Calculated properties

We ran r2SCAN+rVV10 on Rb₃Er₃PaS₈ (R-3m) and found that its total magnetization excluding 4f moments is 0.00 μB per formula unit. When TbMn₂Ge₂ (I4/mmm) is calculated with DFT (r2SCAN), the total magnetization excluding 4f moments is 0.00 μB per formula unit.